DFT results

amorphous HfO2 with 6.7 OH/nm², reaction HfCl4 → HfCl3* + Cl* at a full inhibitor layer of dichlorodimethylsilane (bound by SiMe2Cl2 + H* → SiC2H6Cl* + HCl; 3.3 per nm²), less one molecule per cell,, 1.19 nm² cell / HSE06-D3(BJ)//r2SCAN+rVV10 (remark: not checked against measurements; an unconfirmed saddle; one patch of a glass that a learned potential made) / transition-state energy relative to the separated reactants: -0.41 eV / transition-state energy relative to the adsorbed state: 0.91 eV / ΔE‡ shift of the TS level by the inhibitor (inhibited − uninhibited, best site on each): 1.95 eV